DFT results

wurtzite AlN with 4.17% B on the cation sublattice, (0001) film, ε$_{xx}$ = ε$_{yy}$ = 0%, single SQS cell (Al$_{46}$B$_{2}$N$_{48}$), single ferroelectric domain
functional: LDA
remark: the same calculation in r2SCAN+rVV10 missed its lab check
piezoelectric constant d33,f of a clamped film (along its normal): 4.27 pm/V

otherwise hydrogen-terminated Ge(001) 2x1 surface, reaction Si2H5* → SiH* + SiH4(g) (elimination from an adsorbed fragment; the group's SiH3 leaves with one of its own H atoms) at the two atoms of one dimer (Ge-Si2H5 and Ge-H), 2.56 nm² surface cell
functional: HSE06-D3(BJ)//r²SCAN+rVV10
remark: not checked against measurements
reaction energy (to the separated products): 2.01 eV
reaction energy (to the adsorbed products, before desorption): 1.66 eV
desorption energy of the gaseous product: 0.35 eV

antipolar o-HfO$_{2}$ (Pbca) with 3.12% Sr cation substitution compensated by 1.56% vacancies on the O sublattice, in-plane cell vectors of the polar phase's (001) plane scaled by -1% biaxial strain, own orientation of lowest energy, one special quasi-random Hf$_{31}$SrO$_{63}$ cell
functional: r²SCAN+rVV10
remark: not checked against measurements
energy relative to the polar Pca21 film: -24.3 meV per formula unit

gas-phase reaction MoHBr3 → MoBr2 + HBr
functional: r²SCAN-D4//ωB97M-V
remark: not checked against measurements; the products need a change of spin
activation enthalpy at 298 K (one step): 272.1 kJ/mol

the reaction CH3CH* → CH2CH* + H* on Rh(111)
functional: harmonic transition-state theory on RPBE//rev-vdW-DF2
log10 of the forward rate constant in s⁻¹ (200 °C): 6.4
log10 of the forward rate constant in s⁻¹ (300 °C): 7.6
log10 of the forward rate constant in s⁻¹ (400 °C): 8.4
log10 of the backward rate constant in s⁻¹ (300 °C, per site at unit coverages): 8.2

anatase TiO$_{2}$, substitutional copper impurity at the titanium site (Cu$_{Ti}$), net charge -1, electron spin 1, approximately tetragonal D$_{2d}$ symmetry
functional: HSE06
net spin on all the Cu atoms: 1.10 electrons
net spin on all the O atoms: 0.86 electrons
net spin on all the Ti atoms: 0.04 electrons

CO adlayer on the Mo/N-terminated β-Mo$_{2}$N(001) surface, surface cell area 1.08 nm²
functional: optB88-vdW//rev-vdW-DF2
remark: not checked against measurements
mean adsorption energy per adsorbate (negative if bound) (13.0 per nm²): -1.28 eV

wurtzite ZnO [P63mc], Li on Zn's site next to a vacancy of Zn, in its lowest form at each charge
functional: HSE06
remark: the pair may not be bound; its two charges lie on unlike sites or axes; not checked against measurements
transition level above the valence band top at a hydrostatic volume change of -1.5% (-2/-3): 2.046 eV
transition level above the valence band top at a hydrostatic volume change of +1.5% (-2/-3): 2.014 eV
transition level above the valence band top at -2% biaxial strain in the (001) plane (-2/-3): 2.072 eV
transition level above the valence band top at +2% biaxial strain in the (001) plane (-2/-3): 1.991 eV
transition level above the valence band top at -1% strain under uniaxial stress along [100] in the most favourable orientation (-2/-3): 2.024 eV
transition level above the valence band top at +1% strain under uniaxial stress along [100] in the most favourable orientation (-2/-3): 2.011 eV

P(OMe)3 adsorbed on hydroxylated α-Al2O3(0001), with 15.3 bridging OH per nm², intact molecule, surface coverage 0.73 nm^-2
functional: RPBE-D3//r²SCAN+rVV10
remark: not checked against measurements
adsorption energy (negative if bound): -0.82 eV

SiCl4 adsorbed on bare zinc-blende ZnS(110), coverage 0.82 per nm², reacted: split into SiCl3 (on S and Zn) and Cl (on Zn), 1 Si-Cl bond opened
functional: HSE06-D3//r²SCAN+rVV10
remark: the same calculation in r2SCAN+rVV10 missed its lab check; other products may be lower
reactive adsorption energy from the gas (negative if exothermic): -0.82 eV

amorphous-phase InGaZnO$_{4}$, Zn atom (bonded to 5 O; 2.72 Å from the defect) at interstitial H (charge +1; as a hydroxyl; nearest metals Zn at 2.2 Å, Ga at 2.3 Å, In at 2.4 Å, In at 2.6 Å and Zn at 2.7 Å)
functional: LAK on r²SCAN geometries
remark: such values missed their lab check; a learned potential made the glass
quadrupole coupling C_Q of ⁶⁷Zn: -3.9 MHz

δ-YH$_{2}$
functional: RPBE
lattice constant a: 5.247 Å
measured: a = 5.205 Å (CaF2 type)

Si(100)-(2×1) slab fully F-capped at the dimers, one F per dimer atom, etch step (*Si)2(*SiF)Si• + ClF3(g) → (*Si)2(*SiF)SiF + ClF2(g) (the dangling bond taking F from ClF3), 1.18 nm² surface cell
functional: HSE06-D3(BJ)//r²SCAN+rVV10
remark: not checked against measurements; other bonds change too
reaction energy (from the separated reactants to the adsorbed products, before desorption): -5.80 eV

the reaction CH3F* → CH3* + F* on Al-terminated θ-CuAl2(001)
functional: r²SCAN+rVV10//rev-vdW-DF2
remark: not checked against measurements
reaction energy (each species adsorbed separately): -2.45 eV

SiH$_{2}$CH$_{3}$* ⟶ SiHCH$_{3}$* + H* at the Ni-terminated (100) facet of δ-phase Ni$_{2}$Si (lattice constants b < a < c)
functional: rev-vdW-DF2
Si-H distance in the transition state (breaking bond): 2.38 Å
magnitude of the transition state's imaginary frequency (rigid slab): 521 cm-1
net Bader charge on the adsorbate in the transition state: 0.23 e
zero-point correction to the forward barrier: -0.07 eV

Ga-Zn-O in the amorphous phase (Ga:Zn at. ratio 1:2), O atom (neighbours Ga at 1.95 Å (which has 4 O), Ga at 1.95 Å (4 O), Ga at 1.97 Å (3 O), Zn at 2.20 Å (4 O); 2.59 Å from the defect) at an O vacancy (charge 0; the missing O was bonded to 2 Ga and 2 Zn; nearest metals Ga at 1.6 Å, Ga at 1.7 Å, Zn at 2.6 Å, Zn at 2.8 Å and Zn at 3.3 Å)
functional: HSE06 ΔSCF on r²SCAN geometries
remark: not checked against measurements; a learned potential made the glass; includes a lasting rearrangement of the glass
core-level O 1s binding-energy shift (relative to its element's mean in the defect-free film): 1.14 eV